Al(C2H5)3 on Al-terminated Al3Ta(110) with 17.2 preadsorbed Al atoms per nm², 1.4 nm² cell
functional: RPBE//rev-vdW-DF2
remark: the same calculation in rev-vdW-DF2 missed its lab check on clean surfaces
adsorption energy, with more negative values meaning stronger binding: 0.21 eV

CH3NC(CH3)NCH2 adsorbed on Co/Si-terminated CoSi2(110)
functional: r2SCAN+rVV10//rev-vdW-DF2
remark: the same calculation in rev-vdW-DF2 missed its lab check
adsorption energy, with more negative values meaning stronger binding: -3.74 eV
E_f [CH4(g)/NH3(g)/H2(g) reference]: 3.18 eV

CH3I adsorbed on the (010) surface of ScSi with mixed Sc/Si termination (lattice parameters c < a < b)
functional: RPBE//rev-vdW-DF2
remark: the same calculation in rev-vdW-DF2 missed its lab check
adsorption energy, with more negative values meaning stronger binding: -0.37 eV
E_f [CH4(g)/HI(g)/H2(g) reference]: 0.37 eV

HNMe2 adsorbed on bare tetragonal SrTiO3(001), SrO-ended, coverage 0.83 per nm², intact
functional: HSE06-D3//r2SCAN+rVV10
remark: the real surface's reconstruction is left out
Ead (negative values indicate attraction to the surface): -1.00 eV

Br2/m-HfO2(-111) (clean surface), coverage 0.76 per nm², intact
functional: rev-vdW-DF2//r2SCAN+rVV10
remark: not checked against measurements; at best metastable, as a reacted form is lower in r2SCAN+rVV10
Ead (negative values indicate attraction to the surface): -0.77 eV

CH3 adsorbed on Ru(0001) precovered with 1.3 dmbd per nm², 1.59 nm² cell, dmbd: 2,3-dimethylbutadiene
functional: r2SCAN+rVV10//rev-vdW-DF2
remark: the same calculation in rev-vdW-DF2 missed its lab check on clean surfaces
adsorption energy, with more negative values meaning stronger binding: -2.30 eV

Si2H6(ads) on the mixed Ni–Si termination of NiSi(010) (unit cell edges b < a < c)
functional: optB88-vdW//rev-vdW-DF2
remark: the same calculation in rev-vdW-DF2 missed its lab check; an adsorbate has partly split
adsorption energy, with more negative values meaning stronger binding: -1.39 eV
ΔE_form (ref. SiH4(g) and H2(g)): -1.26 eV

HCOOH adsorbed on Mo(321) precovered with 2.7 CH2CHCH2 per nm², 1.11 nm² cell
functional: RPBE//rev-vdW-DF2
remark: the same calculation in rev-vdW-DF2 missed its lab check on clean surfaces
adsorption energy, with more negative values meaning stronger binding: -0.40 eV
shift in adsorption energy vs. the clean surface (positive if weaker): 0.67 eV

adsorbed RhCl(CO)2 on Rh(211) with preadsorbed Al at 5.6 atoms/nm², 1.07 nm² cell
functional: RPBE//rev-vdW-DF2
remark: the same calculation in rev-vdW-DF2 missed its lab check on clean surfaces; a ligand is bound by another atom than usual; an adsorbed state may be short-lived; it may split as it lands
adsorption energy, with more negative values meaning stronger binding: -2.61 eV
shift in adsorption energy vs. the clean surface (positive if weaker): 0.03 eV

C2H4/In0.5Ga0.5As(110), clean surface, coverage 0.69 per nm², intact
functional: rev-vdW-DF2//r2SCAN+rVV10
remark: the same calculation in r2SCAN+rVV10 missed its lab check; the alloy is an ordered stand-in
Ead (negative values indicate attraction to the surface): -0.43 eV

I atom on Ni-terminated δ-Ni2Si(100) with axes b < a < c and a precoverage of 5.7 Cl atoms nm⁻², 1.05 nm² cell
functional: RPBE//rev-vdW-DF2
remark: the same calculation in rev-vdW-DF2 missed its lab check on clean surfaces
adsorption energy, with more negative values meaning stronger binding: -1.91 eV
shift in adsorption energy vs. the clean surface (positive if weaker): 0.62 eV

SiH3(NMe2) adsorbed on bare zinc-blende ZnS(110), coverage 0.82 per nm², intact
functional: HSE06-D3//r2SCAN+rVV10
remark: the same calculation in r2SCAN+rVV10 missed its lab check
Ead (negative values indicate attraction to the surface): -1.07 eV

SiH3N(CH3)2 adsorbed on Si-terminated C54-TiSi2(111) precovered with 8.8 Br per nm², 1.36 nm² cell
functional: r2SCAN+rVV10//rev-vdW-DF2
remark: the same calculation in rev-vdW-DF2 missed its lab check on clean surfaces; the surface itself rearranges; an adsorbed state may be short-lived; it may split as it lands; the layer has a lower arrangement that the search missed; may include a further rebuilding of the surface; the layer is metastable
adsorption energy, with more negative values meaning stronger binding: -0.47 eV

BF3_ads on iridium (100)
functional: optB88-vdW//rev-vdW-DF2
remark: the same calculation in rev-vdW-DF2 missed its lab check
adsorption energy, with more negative values meaning stronger binding: -0.26 eV
E_f [HF(g)/BH3(g)/H2(g) reference]: -4.49 eV

PH3 adsorbed on Al/Cu-terminated η2-CuAl (001) (b < c < a axis convention)
functional: RPBE//rev-vdW-DF2
remark: the same calculation in rev-vdW-DF2 missed its lab check
adsorption energy, with more negative values meaning stronger binding: -0.27 eV

XeF2 adsorbed on bare wurtzite ZnO(10-10), coverage 0.75 per nm², intact
functional: ωB97M-V//r2SCAN+rVV10
remark: not checked against measurements; at best metastable, as a reacted form is lower in r2SCAN+rVV10
Ead (negative values indicate attraction to the surface): -0.86 eV